{"compound": "Ir", "space_group": "Fm-3m", "system": "O-O pair (O off-centre on a vacant Ir site), 108-site supercell", "method": "r2SCAN", "remark": "the two sharing one site, which wasn't tried, may be lower", "distance between the two oxygen atoms in the most energetically favorable arrangement found [angstrom]": 2.29}